Q: What does OFR2 give for NiRhF6 (R-3)?
A: The max. atomic spin moment ms is 1.734 μB.

Q: What does HSE06+D3(BJ) give for tantalum tin sulfide (Ta2Sn3S10) (P-3m1, #164) (on the lattice of Ta2Sn3Se10)?
A: The calculated bandgap energy is 0.00 eV.

Q: What does rVV10 give for C18H10Te2 (P21/c, #14) (remark: without LO-TO splitting)?
A: The highest-frequency Γ mode without LO–TO splitting is 3118 cm-1.

Q: What does PET-OMat-S (machine-learned potential) give for LaY2Co4Ga2 intermetallic (C2/m, #12)?
A: The bulk modulus K is 92 GPa.